Cs2Co(CO3)2 (C2/m, #12) | r²SCAN+U+rVV10 | formation energy: -1.7 eV per atom
Ni4Ir2GaSi (P-4m2, #115) | r2SCAN meta-GGA | states at Fermi level with spin-orbit coupling: 0.89 per eV per atom